Calculated properties

Within SCAN0, InGa2P2As (space group I-4m2) (+1.2% biaxial strain in the (001) plane) is found to have a calculated direct band gap of 2.192 eV.
Within rev-vdW-DF2, SrAu4In (space group F-43m) is found to have a density of electronic states g(E) within roughly 0.2 eV on either side of the Fermi level of 0.583 states/eV per atom.
CsGaS2 (space group R-3m) was studied in r2SCAN meta-GGA, where its static k value equals 18.
A-type Y2O3 (space group P-3m1) was studied in r2SCAN meta-GGA, where its static k value equals 19. In the lab, Y2O3 (Ia-3) shows a static permittivity of 15 (gate dielectric).
TiS3 (space group Cmcm) (-1.5% biaxial strain in the (010) plane) was studied in r2SCAN+D3(BJ), where its wavenumber of the lowest-lying optical phonon at the Brillouin zone centre (negative if imaginary) equals 64.83 cm-1.
Within vdW-DF-cx, ZrRh2Au (space group P4/mmm) is found to have a mean atomic volume of 16 Å³/atom.
Within HSEsol, Mg2Cd2STe3 (space group Cm) is found to have a calculated electronic band gap of 2.0 eV.
In3Ga (space group Pm-3m) (in the Mg3Ga lattice) was studied in DFT (PBEsol), where its wavenumber of the lowest-lying optical phonon at the Brillouin zone centre (negative if imaginary) equals 71.63 cm-1.
InGa4As5 (space group I-4m2) was studied in evGW@r2SCAN, where its calculated direct band gap equals 1.259 eV. As measured, Ga0.8In0.2As (alloy, F-43m) has a band gap of 1.13 eV (film, 300 K, direct; epitaxial single crystal on (100) GaAs, n = 1e17-1e18 cm-3, electroreflectance).
Within DFT (PBEsol), Sc2TiN3 (space group P-3m1) (on the lattice of Sc2HfN3) is found to have a resistivity ρ at 300 K of 35 μΩ·cm.
KRhTe2 (space group P-3m1) was studied in B3LYP, where its calculated direct band gap equals 2.051 eV.
Within r2SCAN+D3(BJ), nickel dioxide (space group P6_3mc) is found to have a mean atomic volume of 10 Å³/atom.